First-principles data

cobalt disilicide in Fm3̄m, #225, off-center Hf on the Co site / r²SCAN / ΔV_rel, 192-site supercell: 16.1 Å³ / shortest defect–Si distance: 2.46 Å / off-centre displacement of the Hf defect atom from its site: 0.96 Å / Bader charge on the Hf point-defect atom: 1.23 e
gas-phase EI fragmentation Sn(O₂CH) + e⁻ → [O₂CH]⁺ (rearrangement ion) + Sn + 2e⁻ / CCSD(T)//ωB97X-D3(BJ) (remark: not checked against measurements; an atom's spin-orbit lowering may be too small) / reaction threshold energy from thermochemistry at 0 K: 11.63 eV
nickel disilicide in Fm3̄m, #225, W on the Ni site / LAK + defect scattering theory (remark: not checked against measurements; the real crystal may never be dilute in its defects) / residual resistivity increase per at.% of defects, dilute limit: 26.7 μΩ cm per at.%
4H-silicon carbide, interstitial Mg, 4H, q = +2, n_def = 1×10²⁰ cm⁻³, without phonon-carrier scattering, isotropic average / r2SCAN + T-matrix and Boltzmann transport (remark: this method missed its lab check on dopants that give free carriers; the defect's scattering is probably a little low) / loss of lattice thermal conductivity (LTC) at 300 K: 37 % / additional thermal resistivity at 300 K: 1.4 m K/kW
silicon in Fd3̄m, #227, (111) cleavage through a layer of substitutional Ti on Si sites, titanium sheet concentration 1.95/nm², equivalent to 1 in every 4 primitive planar cells, neutral supercell, split at an interlayer distance of 2.36 Å / r²SCAN (remark: on a k-mesh that may miss the band edges) / computed energy gap Eg with the separation across the cleavage plane rigidly increased by 0.25 Å: 0.56 eV / computed energy gap Eg with the separation across the cleavage plane rigidly increased by 0.45 Å: 0.53 eV / computed energy gap Eg with the separation across the cleavage plane rigidly increased by 0.6 Å: 0.50 eV / computed energy gap Eg with the separation across the cleavage plane rigidly increased by 0.65 Å: 0.50 eV / computed energy gap Eg with the separation across the cleavage plane rigidly increased by 0.9 Å: 0.42 eV / computed energy gap Eg with the separation across the cleavage plane rigidly increased by 1.4 Å: 0.00 eV
amorphous InGaZnO4 (cooled at 270 K/ps), O atom (bonded to 2 In and 2 Ga; 2.66 Å from the defect) at an O vacancy holding one H (charge +1; as H on metal; the missing O was bonded to 2 In and 2 Ga; nearest metals Ga at 1.8 Å, In at 2.1 Å, Ga at 2.3 Å, In at 2.5 Å and In at 3.6 Å) / LAK on r2SCAN geometries (remark: such values missed their lab check; a learned potential made the glass) / ¹⁷O quadrupolar coupling constant C_Q: 3.97 MHz
bare W(110) surface, bis(cyclopentadienyl)dihydridomolybdenum adsorbed on a full inhibitor layer of acetylacetone (enol) (bound by Hacac → C5H7O2* + ½ H2; 2.7 per nm²), less one molecule per cell,, in-plane cell area 1.48 nm² / r2SCAN+rVV10 (remark: not checked against measurements) / molecular E_ads, negative for exothermic adsorption: -2.69 eV
interstitial F in amorphous In-Ga-Zn oxide (In:Ga:Zn = 2:2:1), charge -1, as a fluoride ion, with F bonded to Ga at 1.96 Å, Ga at 2.15 Å / r²SCAN (remark: a learned potential made the glass) / ω_max of the defect (harmonic, host fixed): 384 1/cm / atoms-in-molecules (AIM) charge on that fluorine atom: -0.81 e
OH-terminated amorphous SiO₂ (4.1 OH nm⁻²), reaction [C4H9O3P]H* + Mo(NtBu)2(NMe2)2 → [C4H9O3P]Mo(NtBu)2(NMe2)* + HNMe2 (Mo(NtBu)2(NMe2)2 = bis(tert-butylimido)bis(dimethylamido)molybdenum) at a full inhibitor layer of butylphosphonic acid (bound by BuPO3H2 + OH* → PC4H10O3* + H2O; 3.4 per nm²), surface cell area 1.45 nm², p = 10 Pa / transition-state theory on r2SCAN+rVV10 (remark: not checked against measurements; from a constrained structure, not a true saddle; one patch of a glass that a learned potential made; the slab has a lower form; with estimated vibrations) / log10(A / s⁻¹) for the reaction from the adsorbed state at 250 °C: 7.8 / log10[k(250 °C)/s⁻¹] for the adsorbed precursor state reacting: 8.6 / decadic logarithm of the reaction probability per incident molecule at 250 °C: -3.6
gas-phase reaction Al(N(CH3)2)2(EtCp) → Al(cyclo[C(CHCH3)CHCHCHCH])(N(CH3)2) + HN(CH3)2 / PBE0-D3(BJ) (remark: not checked against measurements) / reaction enthalpy at 298 K: 227.4 kJ/mol / reaction entropy ΔS at T = 298 K and p = 1 bar: 184 J/(mol K)
β-Si3N4(0001) with 6.0 NH2 and 6.0 NH per nm², band of the symmetric N-H stretch of weakly hydrogen-bonded NH2 bonded to Si (3 modes per cell) at the reacting site after the step N-H* + SiMe3(NMe2) → N-SiMe2(NMe2)* + CH4, 1.5 nm² cell / GGA-PBEsol (remark: the product may have lower forms) / mean bond length ⟨r⟩ of the stretching bonds: 1.024 Å
SiBCN glass (H atomic fraction 8%, model stoichiometry Si₂₈B₂₄N₅₄C₈H₁₀), reaction B-C + H2 → B-H + H-C of one molecule with one B-C bond, for cleavage of one typical 1.57 Å bond between the attacked B center with 2 N and 1 C ligands and a leaving C shared by 2 B and 2 Si at 108, 113 and 114 degrees to that bond / rev-vdW-DF2 on r2SCAN+rVV10 geometries (remark: barely checked against measurements; the glass is a bond-switching model; other bonds change too; this glass's gap and easiest reactions may be those of defects; probably about 0.2 eV too low, to judge by coupled cluster on molecules) / saddle-point energy (isolated molecule + pristine glass taken as zero): 1.97 eV / reaction barrier measured from the molecule's most stable state beside the bond: 1.56 eV
3R-molybdenum(IV) sulfide in R3m, #160, Y on the Mo site / G0W0@r2SCAN + r2SCAN+rVV10 relaxation energies (remark: the carriers may be the host's own; less sure for a partly filled d or f shell; not converged with the cell's size; not checked against measurements) / (-/2-) CTL above the VBM: 0.80 eV
amorphous Ga-Zn-O with Ga:Zn = 1:1, Ga atom (bonded to 4 O at 1.82 to 1.89 Å) (the highest in coupling of 3 such), melt-quench model no. 1, without defects / r2SCAN with semicore states (remark: such values missed their lab check; a learned potential made the glass) / C_Q(⁷¹Ga): 13.7 MHz
reaction CHCHCHCHC* + O* → CCHCHCHC* + OH* on the Ru(101̄1) surface / r2SCAN+rVV10//rev-vdW-DF2 (remark: the same calculation in rev-vdW-DF2 missed its lab check) / reaction barrier referenced to the separately adsorbed reactants: 1.41 eV
hydroxylated m-HfO₂(1̄11) with terminal and bridging OH coverages of 2.3 and 2.3 nm⁻², C atom (in CH3; bonded to 3 H, and to O of the surface) of reacted CH2 (turned into CH3 (with H from the slab, on O)), areal coverage of 0.76 per square nanometer / HSE06 ΔSCF on r2SCAN+rVV10 geometries (remark: its lab check passed, but had no case like this; other products may be lower) / binding energy Eb of the carbon 1s level with respect to the vacuum level of the surface without adsorbates (calibrated to one measured line): 290.99 eV
gaseous Hf(CH3)CpCl2 / ωB97X-D3(BJ) / dipole moment μ: 3.59 D
amorphous In-Ga-Zn oxide (In:Ga:Zn = 1:4:1), Ga atom (bonded to 5 O; 3.45 Å from the defect) at an O vacancy (charge +2; the missing O was bonded to 1 In and 2 Ga; nearest metals In at 2.2 Å, Ga at 2.7 Å, Ga at 2.8 Å, In at 3.3 Å and Ga at 3.5 Å) / r²SCAN (remark: not checked against measurements; a learned potential made the glass; without the cell's charged background, about 0.2 eV higher per unit of positive charge; with the core hole its sign may differ) / Ga 1s binding energy shift in the initial-state approximation, relative to the Ga mean in the pristine film: -0.41 eV / initial-state chemical shift of the Ga 1s XPS binding energy from the same atom's defect-free value: 0.07 eV
β-gallia in C2/m, #12, O-site vacancy, ground-state configuration in each charge state / HSE (remark: not checked against measurements) / minimum principal component of the elastic dipole tensor for q = 0 (positive = expansive): -9.9 eV / intermediate principal elastic dipole component, charge 0 (sign convention: positive = expansive): -1.3 eV / largest eigenvalue of the defect force-dipole tensor at charge 0 (positive when the defect expands the lattice): 1.1 eV
the gas-phase dissociative electron attachment e⁻ + PFBr → PBr⁻ + F / r2SCAN-D4//ωB97X-D3(BJ) (remark: not checked against measurements) / reaction threshold energy from thermochemistry at 0 K: 3.61 eV
amorphous multicomponent oxide with In, Ga and Zn cations in a mole ratio of 5:1:6, In atom (neighbours O at 2.01, 2.04, 2.12 and 2.31 Å; nearest metal Zn at 3.07 Å; 2.22 Å from the defect) at an O vacancy (charge +2; the missing O was bonded to 2 In and 1 Ga; nearest metals In at 2.2 Å, Ga at 2.5 Å, Zn at 3.2 Å, Zn at 3.3 Å and In at 3.3 Å) / LAK ΔSCF on r2SCAN geometries (remark: not checked against measurements; a learned potential made the glass; includes a lasting rearrangement of the glass; without the cell's charged background, about 0.2 eV higher per unit of positive charge) / In 3d BE shift vs. mean In BE of the defect-free film: 0.51 eV
Y-doped polar orthorhombic (Pca2_1) Hf₀.₅Zr₀.₅O₂ with Y on 6.25% of cation sites, compensating vacancies on 1.56% and uncompensated vacancies on 1.56% of the O sites, stress-free, one Hf₁₅Zr₁₅Y₂O₆₂ SQS, homogeneous ferroelectric reversal, oxygen shifting across the cation planes via the Pbcm phase / LDA (remark: not checked against measurements) / ferroelectric switching barrier: 144.5 meV per formula unit / energy offset of the reversed-polarization state from the starting state, without dopant migration: 9.1 meV per formula unit / spontaneous polarization Ps (half the switched charge along c): 65.9 μC/cm2
Pb2ZrTiO6 in R3m, Ta on Ti's site / DD-RSH-CAM (remark: this charge state isn't settled) / dNN(Ta–O) at q = +1: 1.92 Å / Δr(Ta) from the lattice site, q = +1: 0.05 Å / dNN(Ta–O) at q = 0: 1.92 Å / Δr(Ta) from the lattice site, q = 0: 0.06 Å
amorphous Ga-Zn oxide (Ga:Zn = 1:5), Ga atom (neighbours O at 1.80, 1.84, 1.87 and 1.90 Å; nearest metal Zn at 2.69 Å; 2.67 Å from the defect) at an O vacancy holding two H (charge +1; as two H on metals; the missing O was bonded to 2 Ga and 1 Zn; nearest metals Ga at 1.7 Å, Zn at 1.8 Å, Ga at 2.9 Å, Zn at 3.5 Å and Zn at 3.5 Å) / HSE06 on r2SCAN geometries (remark: a learned potential made the glass; this method's Ga and In couplings were 30 to 70% too small in two measured radicals; the isotropic part lacks core polarization; this form is never the stable one in HSE06) / Fermi contact term of the ⁶⁹Ga nucleus: -34.4 MHz / ⁶⁹Ga principal HFCC (smallest in magnitude): -34.0 MHz / ⁶⁹Ga hyperfine principal value (intermediate in magnitude): -34.3 MHz / ⁶⁹Ga HFC tensor principal value of greatest magnitude: -34.8 MHz